Computed values

Task: estimate the DFT (r2SCAN) result for CrRu2Si (space group Fm-3m, cubic).
Answer: volume 12.7 Å³/atom